Computed values

compound, system, functional, remark, atoms-in-molecules (AIM) charge on Mo in the ground state [e], Bader charge of Mo with the core hole (hole charge included) [e]
uncovered (110) face of molybdenum, "surface Mo atom (bonded to 10 Mo, and to Si of the adsorbate; level with the adsorbate-free surface's top heavy atom) beside intact adsorbed SiCl2, coverage 0.89 × 10¹⁴ cm⁻²", r2SCAN on r2SCAN+rVV10 geometries, "at best metastable, as a reacted form is lower", 0.00, -0.48